First-principles data

Task: estimate the HSE06 hybrid DFT result for monoclinic In2AlGaTeSe3 [Cm, no. 8].
Answer: energy of mixing from In2AlGaSe4 and In2AlGaTe4 in the Cm structure 8.737 meV/atom